[PBEsol] (010) ordered Ge0.25Si0.75 surface (Imm2), H-terminated 12.8 Å slab: electron affinity = 3.90 eV
[PBE+D3] beta-Si3N4 (P63/m), (0001) surface, 7.3 Å film: electron affinity = 3.80 eV; vs expt.: Si3N4 (amorphous): electron affinity 2.1 eV
[LDA] 2H-SiC (P63mc), (11-20) surface, 12.3 Å film, hydrogen-capped: electron affinity = 2.65 eV
[HSE06@PBE] (010) InGaS3 surface (Cm), 5.7-Å-thick slab: electron affinity = 4.43 eV
[HSE06@PBE] HgSbSe2S, two-dimensional structure (remark: doubtful): electron affinity = 4.62 eV
[LDA] tetradymite-type Sb2SeTe2, two-dimensional structure, 1 monolayer: electron affinity = 4.55 eV
[HSE06@PBE] GaAl2P3, (010) slab, around 12 Å thick, {110} surface in the parent cubic setting, substitutional N on the outermost P sites: electron affinity = 3.72 eV
[r²SCAN] (11-20) Cs2O surface (R-3m), 12.8-Å-thick slab: electron affinity = 1.13 eV; vs expt.: Cs2O (R-3m): electron affinity 0.6 eV
[PBE+D3(BJ)] (001) tetragonal gamma-LiAlO2 surface, 4.7-Å-thick slab: electron affinity = 2.56 eV
[PBE] (11-20) BaSb2O6 surface (P-31m), 8.1-Å-thick slab: electron affinity = 4.82 eV
[PBE] SnGe4SeTe4 (R3m), (11-20) surface, 6.3 Å film: electron affinity = 4.21 eV
[PBEsol] (11-20) Ga2AlP2As surface (P3m1), 5.9-Å-thick slab: electron affinity = 5.09 eV